First-principles data

harmonic transition-state theory on optB88-vdW//rev-vdW-DF2 run on reaction Ru(cod)(CO)3* → Ru(cyclo[CCH2CH2CHCHCH2CH2CH])(CO)3* + H* on Ru(0001) precovered with 7.5 O per nm², 1.59 nm² cell, cod: 1,5-cyclooctadiene (remark: the same calculation in rev-vdW-DF2 missed its lab check on clean surfaces' barriers; may be too fast, as any rise to the separated fragments isn't counted) finished: log₁₀ of the reaction probability per gas-surface collision at 300 °C, without blocking by the layer = 0.0
harmonic transition-state theory on RPBE//rev-vdW-DF2 run on surface reaction N₂H₄(ads) → NH₂NH(ads) + H(ads) on Ir(111) precovered with 1.2 ethylcyclopentadienyl groups per nm², 1.61 nm² cell (remark: any barrier to entering the layer is left out) finished: log₁₀ of the reaction probability per gas-surface collision at 300 °C, without blocking by the layer = -6.5
harmonic transition-state theory on RPBE//rev-vdW-DF2 run on Rh(hfac)(CO)₂* → Rh(CF₃C(O)CC(CF₃)O)(CO)₂* + H* on Rh(211) + 5.6 Al/nm², 1.78 nm² cell, hfac: hexafluoroacetylacetonate (remark: the barrier may be too low, as DFT didn't follow the whole path; may be too fast, as any rise to the separated fragments isn't counted) finished: log10 of the probability of reaction per surface impingement from the gas at 300 °C = -2.5
harmonic transition-state theory on r2SCAN+rVV10//rev-vdW-DF2 run on CH₃OH* dissociation to CH₂OH* + H* on Br/Mo(321) with 6.3 Br atoms/nm², 1.11 nm² cell (remark: the same calculation in rev-vdW-DF2 missed its lab check on clean surfaces' barriers; the layer rearranges into a higher form than its reference, and a lower one may exist; any barrier to entering the layer is left out) finished: log₁₀ of the reaction probability per gas-surface collision at 300 °C, without blocking by the layer = -5.3